DFT results

According to r2SCAN meta-GGA, LuRh₃Ge₂ (P6/mmm) has a cell volume per atom of 16.5 Å^3/atom.

At the DFT (PBE) level, Ni₄Al₃Si (R3) shows a cell volume per atom of 12.1 Å^3/atom.